{"formula": "magnesium cyanamide", "sg": "R-3m", "measured": "formation enthalpy -60.3 kcal/mol (298 K)", "xc": "r2SCAN+rVV10", "ΔEf [eV atom⁻¹]": -0.80}
{"formula": "SrSn2P2", "sg": "R-3m", "xc": "vdW-DF-cx", "ΔEf [eV atom⁻¹]": -0.57}